First-principles data

| crystal | space group | system | method | result |
|---|---|---|---|---|
| PbCd$_{4}$S$_{5}$ | #12 | (010) face, 7.8 Å film | DFT (r2SCAN) | average nearest-neighbor distance 2.554 Å; geometric slab thickness excluding atomic radii 6.813 Å; smallest interatomic separation 2.470 Å |
| PbCdTe$_{2}$ | #166 | (11$\bar{2}$0) face, 4.4 Å film | DFT (PBEsol) | average nearest-neighbor distance 2.833 Å; geometric slab thickness excluding atomic radii 2.463 Å; smallest interatomic separation 2.785 Å |
| VB$_{2}$ | - | (11-20) film, about 8 Å thick, with Mo for the outermost V | DFT (PBE) | average nearest-neighbor distance 1.896 Å; height difference Δz between the highest and lowest atoms 6.144 Å; nearest-neighbor distance between a substituted site and the rest of the film 2.247 Å |
| Mg$_{3}$Zn$_{2}$CdTe$_{6}$ | #157 | (10$\bar{1}$0) face, 20.1 Å film | DFT (r2SCAN) | average nearest-neighbor distance 2.691 Å; geometric slab thickness excluding atomic radii 18.49 Å; smallest interatomic separation 2.571 Å |
| zinc-blende NbN | F-43m | (110) surface, 10.1 Å film | DFT (PBE) | average nearest-neighbor distance 2.019 Å; geometric slab thickness excluding atomic radii 8.780 Å; smallest interatomic separation 1.954 Å |
| YSn$_{3}$ | #221 | (111) face, 5.3 Å film | DFT (LDA) | average nearest-neighbor distance 3.176 Å; geometric slab thickness excluding atomic radii 2.776 Å; smallest interatomic separation 3.155 Å |
| TiNbN$_{2}$ | #187 | (11$\bar{2}$0) face, 5.9 Å film | DFT (PBE) | average nearest-neighbor distance 2.051 Å; geometric slab thickness excluding atomic radii 4.251 Å; smallest interatomic separation 1.961 Å |
| Zr$_{3}$ClF$_{5}$ | - | sheet | DFT (PBEsol) | average nearest-neighbor distance 2.269 Å; height difference Δz between the highest and lowest atoms 3.221 Å; lattice constant a 5.354 Å; average distance between Cl and its 3 nearest neighbours 2.580 Å; average distance between F and its 3 nearest neighbours 2.236 Å |